Calculated properties

Formula & Space group & Case & Functional & Remark & Result \\
\hline
a-InGaZnO (In:Ga:Zn = 3:2:1) & - & Ga atom (bonded to 4 O; 3.66 Å from the defect) at interstitial H (charge +1; as a hydroxyl; nearest metals Ga at 2.4 Å, Ga at 2.7 Å, In at 2.8 Å, Ga at 3.1 Å and Ga at 3.4 Å) & HSE06 on r²SCAN geometries & such values missed their lab check; a learned potential made the glass & ⁷¹Ga quadrupolar coupling constant C_Q 10.8 MHz \\
elementary step Mo(CH₃)F₅* + H* → MoF₅* + CH₄* on Mo(110) & - & - & harmonic transition-state theory on rev-vdW-DF2 & this method missed its lab check on barriers; only an estimate, as no saddle converged; a reactant or product has no intact minimum & log10 k_b (s⁻¹ per site, unit coverages) at 300 °C -4.1 \\
clean Si₀.₅Ge₀.₅(001)-(2×1) surface, pseudomorphically strained to Si (−2.0% strain) & - & reaction SiH4(g) → SiH3* + H* (dissociative adsorption; SiH3 goes to the Si atom and H to the Ge atom) at the two atoms of one dimer (bare Si and bare Ge), 2.36 nm² cell & transition-state theory on rev-vdW-DF2//r²SCAN+rVV10 & r2SCAN+rVV10 missed its lab check on barriers; one random arrangement of the alloy & base-10 logarithm of the per-site rate (s⁻¹, per free site) of barrier crossing from the gas at 1 Torr and 400 °C 0.4; base-10 logarithm of the per-site rate (s⁻¹, per free site) of barrier crossing from the gas at 1 Torr and 600 °C 1.1; base-10 logarithm of the per-site rate (s⁻¹, per free site) of barrier crossing from the gas at 1 Torr and 800 °C 1.5; base-10 logarithm of the per-site rate (s⁻¹, per free site) of barrier crossing from the gas at 1 Torr and 1000 °C 1.9; log10(k/s⁻¹) from the adsorbed state at 400 °C 7.9; log10(k/s⁻¹) from the adsorbed state at 600 °C 8.8 \\
C adatom on Al/Rh-terminated RhAl(110) & - & - & RPBE//rev-vdW-DF2 & the same calculation in rev-vdW-DF2 missed its lab check & formation energy ΔE_f with respect to gaseous CH₄ and H₂ 3.30 eV \\
clean Si(001)-2×1 with one Sb atom just underneath the site & - & reaction SiH3CH3(g) → SiH2CH3* + H* (dissociative adsorption) at the two atoms of one dimer (bare Si and bare Si), 2.36 nm² cell & transition-state theory on rev-vdW-DF2//r²SCAN+rVV10 & r2SCAN+rVV10 missed its lab check on barriers & log10(k/s⁻¹) from the adsorbed state at 800 °C 10.4; log10(k/s⁻¹) from the adsorbed state at 1000 °C 10.6 \\
In-Ga-O in the amorphous phase (In:Ga at. ratio 1:1) & - & O atom (bonded to 2 In and 1 Ga at 1.84 to 2.20 Å), defect-free, quenched sample 4 & r²SCAN with semicore states & such values missed their lab check; a learned potential made the glass & ¹⁷O quadrupolar coupling constant C_Q 2.75 MHz \\
H/Si(100)-(2×1) at one H per dimer atom & - & reaction Si-H* + Mo(NMe2)4 → Si-Mo(NMe2)3* + HNMe2 (Mo(NMe2)4 = tetrakis(dimethylamido)molybdenum), 1.18 nm² cell, gas at 10 Pa & transition-state theory on HSE06-D3(BJ)//r²SCAN+rVV10 & r2SCAN+rVV10 missed its lab check on sticking probabilities; a higher saddle may lie on the way; an electron probably moves on adsorption & Arrhenius activation energy of the surface reaction starting from the adsorbed state at 250 °C 0.64 eV; log10 of the first-order rate constant for reaction of the adsorbed species, in s⁻¹, at 250 °C 7.1 \\
Zn₄SeS₃ & No. 215 & Sb substitutional on Se (SbSe), an ordered alloy & HSE06 hybrid DFT & a further charge may be stable; not checked against measurements & lowest stable defect charge state -1 e \\